First-principles data

| compound | symmetry | system | method | remark | result |
|---|---|---|---|---|---|
| N on O's site with added H near the interface of amorphous Al2O3 on β-Ga2O3(-201) | - | 1.1 Å deep, β-Ga<sub>2</sub>O<sub>3</sub> side of interface 1 | HISS | one site in one model; shallow levels aren't counted; the passivant doesn't stay bonded at the defect; includes a wider rearrangement of the stack | lowest-formation-energy charge state, E<sub>F</sub> at VBM of β-Ga<sub>2</sub>O<sub>3</sub> 2 e; most stable charge state q with Fermi level at the conduction-band minimum of β-Ga<sub>2</sub>O<sub>3</sub> 0.00 e |
| reaction Al(C2H5)3* → Al(C2H5)2* + C2H5* on Al-terminated RuAl(100) precovered with 1.9 dmbd per nm² | - | 1.61 nm² cell, dmbd: 2,3-dimethylbutadiene | RPBE//rev-vdW-DF2 | the layer rearranges into a higher form than its reference, and a lower one may exist; the clean surface's cell may differ in width | transition-state destabilisation relative to the clean surface, both energies referenced to the gas (positive = less stable) 2.13 eV |
| ZnS(110) (B3 structure) with a partially dissociated H<sub>2</sub>S layer (1:1 with surface Zn, one-third present as SH + H) | - | band of the S-H stretch of hydrogen-bonded SH2 bonded to Zn (one mode per cell) at the reacting site after the step S-H* + HfCl4 → S-HfCl3* + HCl, slab model with a cell area of 1.2 nm² | r2SCAN+rVV10 | not checked against measurements; the product may have lower forms | per-cell infrared absorption intensity for light polarized normal to the surface 31 km/mol |
| clean Ru(0001) | - | band of the C-C stretch of CH bonded to two C and Ru (mixed with the bend of CH bonded to two C and Ru; the 4th highest in wavenumber of 4 such; one mode per cell) at the reacting site after the step C5H5* → C5H4* + H* (earlier: Cp is adsorbed alone), slab model with a cell area of 1.0 nm² | r2SCAN+rVV10 | the product may have lower forms | d<sub>avg</sub> of the bonds involved in the stretching mode 1.474 angstrom; Cartesian IFC between the bonded atoms in the bond direction 18.5 eV/Å²; proportion of the band due to the named motion 45 % |
| rutile TiO<sub>2</sub> | - | Ti-site Hg, total magnetic moment 0 μB for q = 0 and 1 μB for q = -1, metastable configuration at q = 0 | r2SCAN + one-dimensional multiphonon theory with HSE06 coupling | one charge is never the lowest (negative U); depends on the cell's size; the host also self-traps holes; other routes probably dominate; such values missed their lab check badly, and real capture can be far faster | hole capture cross section by direct multiphonon emission at 300 K for the defect in charge state -1 1.7e-19 cm² |
| 4H-SiC | - | Si-site vanadium paired with Si-site Sc, 4H polytype, charge -1, spin 1/2, on the quasi-cubic site of Si and the quasi-cubic site of Si, about C1 symmetry, nucleus: Si with 4 C at 1.87 to 1.90 Å, 3.05 Å from the atom with the most spin, mean of 2 alike | r2SCAN on HSE06 geometries | - | atomic spin population (Voronoi partitioning) 0.010 electrons |
| low-cristobalite SiO<sub>2</sub> (101) facet terminated by single silanols at 4.9/nm² | - | O atom (in C5H5MgO3; bonded to C and O; accepting an H bond from O; one of 2 alike) of the adsorbed product of the step O-Mg(C5H5)* + O3 → O-Mg(C5H5O3)* (earlier: MgCp2 binds at O-H and loses Cp as CpH), coverage = 0.61/nm2 | r2SCAN ΔSCF on r2SCAN+rVV10 geometries | its lab check passed, but had no case like this; the product may have lower forms | initial-state term of ΔE<sub>B</sub>(O 1s) relative to the substrate line 1.14 eV |
| gas-phase dissociative ionization e⁻ + SbCl3(NHMe2) → SbCl2(NHMe2) + Cl⁺ + 2 e⁻ | - | - | PBE0-D3(BJ)//ωB97X-D3(BJ) | not checked against measurements | thermochemical threshold at 0 K 16.46 eV |
| fluorinated m-HfO<sub>2</sub>(-111) with 18.3 F/nm² | - | reaction Hf(THF)* + THF(g) → Hf(THF)2* at a top Hf atom (originally bonded to 6 F; already out on the surface, 6.3 Å from its lattice site), rebuilt surface geometry, in-plane cell area 1.31 nm² | RPBE//r2SCAN+rVV10 | not checked against measurements; a state may be metastable; the surface has many rebuilt forms, and lower ones may exist; the surface is metastable, as it has a lower form | ΔE<sub>uptake</sub> of the ligand -0.48 eV |
| zinc-blende ZnSe | F-43m | C on Zn's site, neutral, 1e20 defects/cm³ | HSE06 (partly with r2SCAN force constants) + T-matrix and Boltzmann transport | the same calculation in r2SCAN missed its lab check; from a small supercell, whose images affect the defect strongly | mode-averaged phonon-defect scattering rate at ν = 0.5 THz 1.4 ns⁻¹; mode-averaged phonon-defect scattering rate at ν = 1 THz 79 ns⁻¹; mode-averaged phonon-defect scattering rate at ν = 1.5 THz 110 ns⁻¹; mode-averaged phonon-defect scattering rate at ν = 2 THz 46 ns⁻¹; mode-averaged phonon-defect scattering rate at ν = 3 THz 55 ns⁻¹ |
| polar orthorhombic (Pca21) ZrO2 with Ba on 6.25% of the cation sites and Ta on 12.5% of the cation sites | - | stress-free, one quasi-random Zr26Ta4Ba2O64 cell | r2SCAN+rVV10 | - | Ta effective coordination number 6.5; mean bond distance of Ta to its bonded neighbours 2.042 angstrom; Zr effective coordination number 6.6; mean bond distance of Zr to its bonded neighbours 2.146 angstrom; Ba effective coordination number 6.8; mean bond distance of Ba to its bonded neighbours 2.515 angstrom |
| shorted capacitor of polar (Pca21) Hf0.5Zr0.5O2 (001) on Ti-ended TiN(111) and under Mo(110) | - | 8 cation planes thick, ordered alloy, rock-salt TiN and bcc Mo strained to fit the film, abrupt single-domain model, polarization counted from cubic fluorite, polarized toward the top interface, at the interface that the polarization points toward | r2SCAN+rVV10 | not checked against measurements | film–electrode spacing, measured from the outermost cations to the first electrode plane 2.55 angstrom; rumpling of the electrode's first atomic plane 0.36 angstrom; Bader charge per unit area of the electrode half nearer the interface 0.21 e/nm²; ⟨q<sub>Bader</sub>⟩ of the film's outermost O atoms -1.26 e; z(outermost O) − z(outermost cations) in the film (z pointing outward) 1.13 angstrom |